MgZn$_{5}$O$_{6}$ (space group No. 21), under uniaxial strain of +1.5% in the [001] direction / SevenNet-0 (machine-learned potential) / ΔE vs. the undeformed cell 0.448 meV atom⁻¹ / uniaxial normal stress (compression negative) 0.796 GPa
Hg$_{2}$ZnS$_{2}$Se (space group No. 156), under uniaxial strain of -3% in the [1$\bar{1}$00] direction / PET-OMat-S (machine-learned potential) / ΔE vs. the undeformed cell 3.474 meV atom⁻¹ / uniaxial normal stress (compression negative) -1.380 GPa
LiAgClBr (space group No. 123), +2.4% (100) biaxial strain / PBE+D3 / ΔE vs. the undeformed cell 4.339 meV atom⁻¹ / mean in-plane stress (negative in compression) 1.336 GPa
Sn$_{2}$GeSiO$_{8}$ (space group No. 10), -1% (001) biaxial strain / MACE-MPA-0 (machine-learned potential) / ΔE vs. the undeformed cell 2.113 meV atom⁻¹ / mean in-plane stress (negative in compression) -3.176 GPa